formula  space group  functional  result
Sn2Ga  Fm-3m, No. 225  MACE-MPA-0 (machine-learned potential)  elastic constant C11 47.76 GPa; elastic constant C12 36.90 GPa; elastic constant C44 -7.37 GPa
In6MoTa  P4/mmm, No. 123  SevenNet-l3i5 (machine-learned potential)  elastic constant C11 129.4 GPa; elastic constant C12 137.0 GPa; elastic constant C13 78.89 GPa; elastic constant C33 154.6 GPa; elastic constant C44 20.50 GPa